EuMg2OsH8 (P-3m1) by r2SCAN => sizes of spin moments (with spin-orbit coupling, Eu) 6.75 μB, net spin moment (with spin-orbit coupling) 6.98 μB per formula unit
Cs2CeSc2S6 (C2/m) by r²SCAN+rVV10 shifted to the HSE06 gap => refractive index at 589 nm (perpendicular to the ab plane) 2.20, refractive index at 589 nm (along a) 2.49, refractive index at 589 nm (along b) 2.49